DFT results

Crystal; Space group; Method; Remark; Result
Mn4N; P-43m; GGA-PBE; doubtful; density of states within about 0.2 eV of the Fermi level 1.274 states/eV per atom
GaBP2; P-4m2; PBEsol+D3(BJ); -; volume 15.1 Å³ per atom